Task: estimate the PBEsol on HSE06 geometries result for the (In_{Hf}–N_{O}) defect complex in monoclinic hafnium oxide (No. 14) (charge +1, spin 1/2, on the O site with 3 Hf at a mean 2.08 Å, about C1 symmetry, nucleus: Hf with 7 O at 2.03 to 2.24 Å, 3.08 Å from the atom with the most spin).
Answer: net unpaired spin inside the atomic Voronoi polyhedron 0.012 electrons